Calculations on selenium (space group Pbam) (under 1 GPa) with DFT-PBE (remark: doubtful) yield an enthalpy difference with respect to the C2/m structure of -20.70 meV/atom.